DFT results

| Compound | Symmetry | Functional | Result |
|---|---|---|---|
| KAlSi | P-6m2 | r2SCAN | density 1.838 g/cm³; mean distance to the nearest neighbour 2.852 Å; lattice constant a 4.224 Å; lattice constant c 5.507 Å; mean distance from the Al site to its 3 nearest neighbours 2.439 Å |
| CaNiSi3 | I4mm | r2SCAN | density 3.816 g/cm³; mean distance to the nearest neighbour 2.421 Å; lattice constant a 4.061 Å; lattice constant c 9.659 Å; mean distance from the Ni site to its 5 nearest neighbours 2.282 Å |